| crystal | symmetry | functional | result |
|---|---|---|---|
| NbV3(PO4)6 | P1 | r²SCAN+U | mean Bader basin volume V_Bader of Nb 8.8 Å^3; mean Bader basin volume V_Bader of V 6.5 Å^3; mean Bader basin volume V_Bader of P 2.8 Å^3; mean Bader basin volume V_Bader of O 15.8 Å^3 |
| Cr2 Ge1 Ni9 | No. 123 | DFT-r2SCAN | shortest Cr–Ni bond length 2.49 angstrom; shortest Ni–Ge bond length 2.49 angstrom; nearest-neighbour Ni–Ni distance 2.49 angstrom |
| C1 Mg1 Mn1 Sc2 | No. 123 | DFT-r2SCAN | mean ε2 over 800–2500 nm (interband only, no Drude term) 20 |
| Fe12 Ge3 Ni1 | No. 221 | DFT-r2SCAN | wavelength of the dip in R(λ) 700 nm; dip reflectivity R_dip 52 % |
| Au1 F6 Ru1 | No. 148 | DFT-r2SCAN | net magnetic moment μ 0.38 Bohr magnetons per atom |
| Mn2 Ru1 Te6 | No. 162 | r²SCAN+rVV10 | largest sphere-integrated spin magnetisation 3.62 μ_B |
| C2 Cr4 Ge1 Si1 | No. 187 | DFT-r2SCAN | magnetization 0.20 T; DOS spin polarization at E_F 28 % |
| Y2MgAg2 | P4/mbm | DFT-r2SCAN | V_zz(Y) -2.73 ×10²¹ V/m²; η of the EFG at Y 0.92; V_zz(Mg) 1.18 ×10²¹ V/m²; η of the EFG at Mg 0.00; magnitude of C_Q(Mg) 5.66 MHz; frequency of the uppermost Mg NQR line 1.70 MHz |
| Cl4 Hg3 O1 | No. 198 | DFT-r2SCAN | V_zz(O) -15.8 ×10²¹ V/m²; η of the EFG at O 0.00; magnitude of C_Q(O) 9.80 MHz; frequency of the uppermost O NQR line 2.94 MHz |
| Sr3B6O11F2 | P21 | DFT-r2SCAN | VB1–VB2 splitting 0.00 eV |
| Cl7 Na2 Sn2 Tl1 | No. 44 | r²SCAN with spin–orbit coupling | magnitude of the valence-band spin splitting 10 meV; spin-splitting coefficient α_VB 0.44 eV Å; energy separation of the spin-split conduction bands 82 meV |
| Sr2CdBiAs | Cmc21 | r²SCAN+rVV10 | VB1–VB2 splitting 0.06 eV |
| Al1 N1 Ni1 Sc1 | No. 129 | DFT-r2SCAN | average Bader charge of Sc 1.77 e; average Bader charge of Ni -1.38 e; average Bader charge of Al 1.80 e; average Bader charge of N -2.19 e |
| CsKS3 | Cmc21 | r²SCAN+rVV10 | calculated E_g 1.70 eV |
| As1 La1 Ni1 | No. 187 | DFT-r2SCAN | shortest Ni–As bond length 2.40 angstrom; shortest La–As bond length 3.16 angstrom; shortest La–Ni bond length 3.16 angstrom |
| Sc4PS3 | Cmmm | DFT-r2SCAN | unscreened intraband plasma energy 4.90 eV; minimum Drude plasma frequency over polarization directions 4.49 eV; lowest plasmon energy ħω_pl 2.15 eV; width Δ(ħω) of the transparency band above the plasmon 0.00 eV; plasmonic figure of merit −ε′/ε″ at 633 nm 0.85; fraction of incident sunlight absorbed by an opaque specimen 42 % |